In₄GeS₄ (Pa-3) by hybrid DFT (HSE06) -> calculated smallest direct band-gap energy E_g,dir 2.02 eV, calculated band-gap energy (incl. SOC) 1.97 eV
layered α-lithium aluminate by hybrid DFT (HSE06) -> calculated smallest direct band-gap energy E_g,dir 8.61 eV